| crystal | case | functional | remark | result |
|---|---|---|---|---|
| NH3-assisted hydrolysis of the Si–H bond of the silicon cluster model Si(SiH3)2F-H in aqueous solution | with 3 extra explicit water molecules and 1 M etchant, via an associative route | LC-ωPBE-D3(BJ)/SMD//B3LYP-D4 | this method missed its lab check | free energy of activation ΔG_act (25 °C, max. rise from reactants or any prior minimum) 54.2 kJ/mol; log10 k (Eyring, per bond, k in s⁻¹, 25 °C, 1 M etchant) 3.3 |
| the reaction Rh(CH2CHCH2)3* → Rh(CH2CHCH2)2* + CH2CHCH2* on Rh(111) precovered with 3.2 CH2CHCH2 per nm² | 1.57 nm² cell | RPBE//rev-vdW-DF2 | only an estimate, as no saddle converged | apparent activation energy relative to the gas-phase reactant 3.42 eV |
| atomic H adsorbed on Si-terminated CoSi2(111) precovered with 2.7 (Cp) per nm² | 1.49 nm² surface supercell | rev-vdW-DF2 | the search may have missed a lower arrangement of the layer | d_min(H–Co), adsorbate H to surface Co 1.59 Å; d_min(H–Si), adsorbate H to surface Si 1.77 Å |
| o-Hf0.5Zr0.5O2(100) on a-Al2O3 | Hf atom (bonded to 6 O at 2.08 to 2.34 Å; 2.1 Å from the defect's centre; 1.1 Å into the orthorhombic Hf0.5Zr0.5O2 from the interface) at an O vacancy (charge -1; spin moment 1 μB; at the interface) in a stack | PBEsol ΔSCF on HSE06 geometries | atoms' shifts narrowly missed their lab check; one small model of the interface; the alloy is an ordered stand-in; the frozen core made Hf's shifts 21% too large in test molecules | initial-state (ground-state) contribution to the Hf 4f CLS vs. the mean line in pristine orthorhombic Hf0.5Zr0.5O2 -0.35 eV |